Computed values

We ran r2SCAN on Mg4In7Ga (P-1) and found that its electronic DOS at the Fermi energy is 0.37 per eV per atom.
We ran r2SCAN on Dy₂Co₂Al (No. 71) and found that its electronic DOS at the Fermi energy is 0.71 per eV per atom.